Simulation summary

La2WO6 (I-42m) by r²SCAN (remark: doubtful: it includes the strain energy of another functional's geometry) => E_form -3.2 eV/atom; vs experiment: La2WO6 (phase not stated): formation enthalpy -2807 kJ/mol
HfGe3O8 (I4/mmm) by MACE-MPA-0 (machine-learned potential) => E_form -1.8 eV/atom
Pb2FeO3 (Immm) by GGA-PBEsol => E_form -1.1 eV/atom
AgMgBO3 (P6_3/mmc) by MACE-MPA-0 (machine-learned potential) => E_form -2.0 eV/atom
IrAu (Pm-3m) by LDA (remark: doubtful) => E_form 0.6 eV/atom
Mo2NbS5Se, two-dimensional (2D) nanosheet by GGA-PBEsol (remark: doubtful: it includes the strain energy of another functional's geometry) => E_form -1.0 eV/atom
RbWN2F (P4/mmm) by r²SCAN => E_form -0.9 eV/atom
ordered Mg0.5Zn0.5Se (R3m) by PET-OMat-S+D3(BJ) (machine-learned potential) => E_form -0.9 eV/atom
CoPtAl2 (P4/mmm) by MS2 (remark: doubtful: it includes the strain energy of another functional's geometry) => E_form -0.8 eV/atom
Ta2ZnSi (Pmmm) by PET-OMat-S (machine-learned potential) => E_form -0.1 eV/atom
Ge7Sn (Amm2) by r²SCAN => E_form 0.0 eV/atom
SnC3O8 (Cmmm) by GGA-PBEsol => E_form 0.1 eV/atom
ordered Si0.5Sn0.5 (Amm2) by r²SCAN => E_form 0.4 eV/atom
ordered PtS0.5Se1.5 (P-1) by optB88-vdW (remark: doubtful: it relaxed to a cell whose proportions differ from the given one's by over 8%) => E_form -0.4 eV/atom
CdFeNb2O7 (Ima2) by PBE+U => E_form -2.4 eV/atom
CaMg9Co2 (P6/mmm) by LDA (remark: doubtful: it includes the strain energy of another functional's geometry) => E_form 0.1 eV/atom